Compound & Case & Theory & Result \\
\hline
hydroxylated α-cristobalite SiO2(101) (single silanols, 4.9 OH/nm²) & band of the O-H stretch of OH bonded to Si (2 modes per cell) at the reacting site before the step O-H* + SiMe2(NMe2)2 → O-SiMe(NMe2)2* + CH4, lateral cell size 1.6 nm² & rev-vdW-DF2 & mean bond length ⟨r⟩ of the stretching bonds 0.976 Å \\
otherwise H-passivated (110) surface of Si & band of the Si-H stretch of SiH bonded to three Si (one mode per cell) at the reacting site before the step SiH2Cl2(g) → SiHCl2* + H* (at two bonded surface atoms (bare Ge and bare Ge)), lateral cell size 1.3 nm² & r2SCAN+rVV10 & mean bond length ⟨r⟩ of the stretching bonds 1.496 Å; longitudinal Cartesian force constant between the bonded atoms 15.7 eV/Å² \\